First-principles data

Within transition-state theory on r2SCAN+rVV10, the reaction Ru(EtCp)2 → C14H17Ru* + H* (by C-H scission; Ru(EtCp)2 = bis(ethylcyclopentadienyl)ruthenium) at a full inhibitor layer of 1,3-diisopropylimidazol-2-ylidene (bound by IiPr → IiPr*; 1.3 per nm²) on clean Cu(111) surface (1.48 nm² cell, gas at 10 Pa) (remark: not checked against measurements; assumes that the H is carried off; with estimated vibrations) is found to have a log10 of the net rate per site in s⁻¹ at 150 °C, for this reaction in the absence of competing ones of -15.1, a log10 of the net rate per site in s⁻¹ at 250 °C, for this reaction in the absence of competing ones of -12.3 and a log10 of the net rate per site in s⁻¹ at 350 °C, for this reaction in the absence of competing ones of -10.4.
The reaction Ru(EtCp)2 → Ru(EtCp)* + EtCp* (Ru(EtCp)2 = bis(ethylcyclopentadienyl)ruthenium) on bare (110) face of NiAl (0.92 nm² cell) was studied in RPBE//r2SCAN+rVV10 (remark: not checked against measurements), where its E(adsorbed products) − E(separated reactants), with the surface annealed equals 1.97 eV.